Compound; Space group; Method; Electronic density of states near the Fermi level (within about 0.4 eV) [states/eV per atom]
Zr2Ta3WC6; #164; HSE06; 0.242